DFT results

SCAN predicts that Ti$_2$HfS$_3$ in P-62c, No. 190 (remark: doubtful: it includes the strain energy of another functional's geometry) has a mixing energy relative to TiS and HfS in the P-6m2 structure of 9.645 meV per atom.
rev-vdW-DF2 predicts that TiHf$_5$S$_6$ in P-62m, No. 189 (remark: doubtful: it includes the strain energy of another functional's geometry) has a mixing energy relative to TiS and HfS in the P-6m2 structure of -5.015 meV per atom.